Calculated properties

| Crystal | Case | Method | Remark | Nuclear quadrupole interaction constant C_Q(¹¹⁵In) [MHz] |
|---|---|---|---|---|
| amorphous InGaZnO4 | In atom (bonded to 5 O; 2.99 Å from the defect) at an O vacancy (charge +2; the missing O was bonded to 1 In, 1 Ga and 2 Zn; nearest metals Zn at 1.9 Å, Ga at 2.1 Å, Zn at 2.5 Å, In at 3.0 Å and Ga at 3.1 Å) | LAK on r²SCAN geometries | such values missed their lab check, which had only other elements; a learned potential made the glass | -144 |